Simulation summary

Within r2SCAN meta-GGA, Y2TaNbO8 (C2) (-1.5% uniaxial strain along [010]) is found to have a longest distance from Ta to its first shell of neighbours of 1.939 Å and a mean transverse strain of 0.303 %.
Within r2SCAN meta-GGA, monoclinic NbTa$_5$N$_6$ (Cm, no. 8) (+0.5% biaxial strain in the (010) plane) is found to have a longest distance from Ta to its first shell of neighbours of 2.175 Å and a strain normal to the (010) plane of -0.230 %.
Within DFT (PBEsol), monoclinic TaTiGeSi$_3$ (C2, no. 5) (at 3 GPa) is found to have a longest distance from Ta to its first shell of neighbours of 2.814 Å and a change in volume of -1.735 %.
orthorhombic TaSr$_2$ScO$_6$ (Pmm2, no. 25) (+0.5% uniaxial strain along [100]) was studied in DFT (PBE) (remark: doubtful), where its longest distance from Ta to its first shell of neighbours equals 2.089 Å.